DFT results

According to r²SCAN+rVV10, the (103) surface plane of Ba$_6$Bi$_3$O$_2$ (space group I4/mmm) (top layer Bi, then 2 Ba) has a mean of the two principal surface stresses (tension positive) of 0.4 N/m.
At the r²SCAN level, the (101) surface plane of Hf$_3$Pd$_4$P$_3$ (space group Pnma) (top layer Pd (out of PdP), then Hf, Pd, P (out of PdP) and PdP) shows a mean of the two principal surface stresses (tension positive) of 2.3 N/m.
According to r²SCAN, the (001) surface plane of Mn$_2$Au$_5$ (space group C2/m) (top layer half a plane of Au, then Au, Mn, Au, Au and Mn) has a mean of the two principal surface stresses (tension positive) of 1.9 N/m.
At the r²SCAN level, the (010) surface plane of Sr$_7$Os$_4$O$_{19}$ (space group C2/m) (top layer half a plane of O, then Sr$_7$Os$_4$O$_7$, 12 O and Sr$_7$Os$_4$O$_7$) shows a mean of the two principal surface stresses (tension positive) of -0.6 N/m.
At the r²SCAN level, the (001) surface plane of Sc$_2$Mg$_2$AgAu$_2$Zn (space group P$\bar{4}$m2) (top layer half a plane of AgAu, then ScMg) shows a mean of the two principal surface stresses (tension positive) of 1.2 N/m.
At the r²SCAN level, the (100) surface of rock-salt ZrC (space group Fm-3m) (ending in ZrC over ZrC) shows a mean of the two principal surface stresses (tension positive) of 2.9 N/m.
At the r²SCAN+rVV10 level, the (001) surface plane of BaAg$_2$SiSe$_4$ (space group I$\bar{4}$2m) (top layer half a plane of Ag, then 2 Se) shows a mean of the two principal surface stresses (tension positive) of 0.8 N/m.
According to r²SCAN, the (11$\bar{2}$0) surface plane of wurtzite gallium arsenide (top layer GaAs, then GaAs) has a mean of the two principal surface stresses (tension positive) of 0.4 N/m.
At the r²SCAN level, the (100) surface plane of Sc$_2$CoIn (space group P4/mmm) (top layer half a plane of Sc, then CoIn) shows a mean of the two principal surface stresses (tension positive) of 1.2 N/m.
At the r²SCAN level, the (10$\bar{1}$0) surface plane of DyAgPb (space group P6$_3$mc) (top layer AgPb, then 2 Dy) shows a mean of the two principal surface stresses (tension positive) of 1.4 N/m.
At the r²SCAN+rVV10 level, the (100) surface plane of ordered SnTe$_{0.2}$Se$_{0.8}$ (space group I4) (top layer Se, then Sn) shows a mean of the two principal surface stresses (tension positive) of -0.4 N/m.
According to r²SCAN, the (103) surface plane of BaRh$_2$B$_2$ (space group I4/mmm) (top layer Rh, then B) has a mean of the two principal surface stresses (tension positive) of 0.7 N/m.
At the r²SCAN level, the (10$\bar{1}$1) surface plane of Sc$_2$BiSe (space group R$\bar{3}$m) (top layer half a plane of Se, then Sc) shows a mean of the two principal surface stresses (tension positive) of 0.5 N/m.
At the r²SCAN level, the (100) surface plane of Y$_3$Rh$_2$Si$_3$ (space group Cmcm) (top layer Y$_3$Rh$_2$Si$_3$, then Y$_3$Rh$_2$Si$_3$) shows a mean of the two principal surface stresses (tension positive) of 2.0 N/m.
At the r²SCAN+rVV10 level, the (001) surface plane of Rb$_2$Pt$_3$S$_4$ (space group Fmmm) (top layer Rb, then 2 S) shows a mean of the two principal surface stresses (tension positive) of 0.2 N/m.
According to r²SCAN, the (20-1) surface of Pd5S2 (space group C2/c) (ending in S over Pd) has a mean of the two principal surface stresses (tension positive) of 2.3 N/m.
At the r²SCAN level, the (10-11) surface of Ca3Pt7Al2 (space group R-3m) (ending in half a plane of Ca over Pt) shows a mean of the two principal surface stresses (tension positive) of 1.2 N/m.
At the r²SCAN level, the (010) surface plane of CaZn$_3$F$_8$ (space group Cm) (top layer CaZn$_3$F$_8$, then CaZn$_3$F$_8$) shows a mean of the two principal surface stresses (tension positive) of 0.6 N/m.
At the r²SCAN level, the (101) surface plane of V$_2$Si (space group Pnma) (top layer Si, then V) shows a mean of the two principal surface stresses (tension positive) of 0.4 N/m.
According to r²SCAN, the (001) surface of CaPbO3 (space group Pnma) (ending in 2 O over O) has a mean of the two principal surface stresses (tension positive) of 1.4 N/m.
According to r²SCAN+rVV10, the (112) surface plane of Tl$_5$Se$_2$I (space group I4/mcm) (top layer half a plane of Tl, then Tl) has a mean of the two principal surface stresses (tension positive) of 0.3 N/m.
According to r²SCAN, the (001) surface plane of AgRh(SO$_4$)$_2$ (space group C2/m) (top layer half a plane of Ag, then O) has a mean of the two principal surface stresses (tension positive) of 0.0 N/m.
At the r²SCAN+rVV10 level, the (10$\bar{1}$0) surface plane of SrZn$_2$Sb$_2$ (space group P$\bar{3}$m1) (top layer half a plane of Sr, then ZnSb) shows a mean of the two principal surface stresses (tension positive) of 0.3 N/m.
According to r²SCAN, the (110) surface plane of Mg$_2$Pt (space group I4/mcm) (top layer half a plane of Mg, then Mg) has a mean of the two principal surface stresses (tension positive) of 0.5 N/m.
At the r²SCAN level, the (10$\bar{1}$0) surface plane of LaMgCu$_2$ (space group P6$_3$/mmc) (top layer half a plane of Mg, then LaCu$_2$) shows a mean of the two principal surface stresses (tension positive) of 1.6 N/m.
At the r²SCAN level, the (010) surface plane of β-platinum dioxide (top layer O, then Pt) shows a mean of the two principal surface stresses (tension positive) of 1.7 N/m.
According to r²SCAN, the (101) surface plane of Cu$_2$GaF$_6$ (space group Pnnm) (top layer F, then CuF) has a mean of the two principal surface stresses (tension positive) of 0.6 N/m.
At the r²SCAN level, the (100) surface plane of Y$_5$Al$_3$C$_4$ (space group P4/mbm) (top layer Y, then Al) shows a mean of the two principal surface stresses (tension positive) of 1.1 N/m.
At the r²SCAN level, the (0001) surface of Sr3Cr2O8 (space group R-3m) (ending in Sr over 3 O) shows a mean of the two principal surface stresses (tension positive) of 0.9 N/m.
According to r²SCAN, the (0001) surface plane of Y$_4$PdAg$_2$Ga (space group R$\bar{3}$m) (top layer half a plane of Pd, then Y) has a mean of the two principal surface stresses (tension positive) of 1.0 N/m.
According to r²SCAN, the (010) surface plane of AgCuGeSe$_3$ (space group Cc) (top layer half a plane of Ag$_2$Se$_2$, then CuGe) has a mean of the two principal surface stresses (tension positive) of 0.0 N/m.
At the r²SCAN level, the (11-20) surface of Sc4PdAgZn2 (space group R-3m) (ending in Sc4PdAgZn2 over Sc4PdAgZn2) shows a mean of the two principal surface stresses (tension positive) of 1.3 N/m.